{"formula": "low-density amorphous InGaZnO₄ (5.24 g/cm³)", "case": "O atom (neighbours Ga at 1.90 Å (which has 4 O), Zn at 1.96 Å (4 O), Zn at 2.08 Å (3 O), In at 2.23 Å (5 O); 2.67 Å from the defect) at interstitial H (charge -1; as H on metal; nearest metals Zn at 1.6 Å, Zn at 1.7 Å, Ga at 3.0 Å, In at 3.1 Å and Zn at 3.1 Å)", "xc": "r²SCAN", "remark": "not checked against measurements; a learned potential made the glass; usually not the lowest form at this charge; includes a lasting rearrangement of the glass; without the cell's charged background, about 0.2 eV higher per unit of positive charge; with the core hole its sign may differ", "initial-state O 1s core-level binding energy shift relative to the O average in the defect-free film [eV]": 0.36, "change in the atom's initial-state O 1s binding energy on introducing the defect [eV]": 0.77}
{"formula": "amorphous In-Ga-Zn oxide (In:Ga:Zn = 5:1:3)", "case": "O atom (bonded to 2 Ga and 2 Zn; 3.91 Å from the defect) at an O vacancy (charge +2; the missing O was bonded to 1 Ga and 2 Zn; nearest metals Zn at 2.4 Å, Zn at 2.5 Å, Ga at 2.7 Å, In at 2.9 Å and Ga at 3.4 Å)", "xc": "r²SCAN", "remark": "not checked against measurements; a learned potential made the glass; without the cell's charged background, about 0.2 eV higher per unit of positive charge; with the core hole its sign may differ", "initial-state O 1s core-level binding energy shift relative to the O average in the defect-free film [eV]": 0.64, "change in the atom's initial-state O 1s binding energy on introducing the defect [eV]": -0.11}
{"formula": "non-crystalline In–Ga–Zn oxide with [In]:[Ga]:[Zn] = 3:1:2", "case": "O atom (bonded to 3 In and 1 Ga; 2.68 Å from the defect) at an O vacancy holding one H (charge +1; as H on metal; the missing O was bonded to 2 In, 1 Ga and 1 Zn; nearest metals Zn at 1.8 Å, In at 2.0 Å, In at 2.1 Å, Ga at 2.8 Å and Ga at 3.5 Å)", "xc": "r²SCAN", "remark": "not checked against measurements; a learned potential made the glass; without the cell's charged background, about 0.2 eV higher per unit of positive charge; with the core hole its sign may differ", "initial-state O 1s core-level binding energy shift relative to the O average in the defect-free film [eV]": 0.38, "change in the atom's initial-state O 1s binding energy on introducing the defect [eV]": -0.12}
{"formula": "non-crystalline In–Ga–Zn oxide with [In]:[Ga]:[Zn] = 3:2:1", "case": "O atom (bonded to 2 In, 1 Ga and 1 Zn; 2.73 Å from the defect) at an O vacancy holding one H (charge +1; as H on metal; the missing O was bonded to 2 In and 2 Ga; nearest metals In at 2.0 Å, Ga at 2.3 Å, In at 2.3 Å, Ga at 2.4 Å and In at 2.9 Å)", "xc": "r²SCAN", "remark": "not checked against measurements; a learned potential made the glass; without the cell's charged background, about 0.2 eV higher per unit of positive charge; with the core hole its sign may differ", "initial-state O 1s core-level binding energy shift relative to the O average in the defect-free film [eV]": 0.73, "change in the atom's initial-state O 1s binding energy on introducing the defect [eV]": 0.33}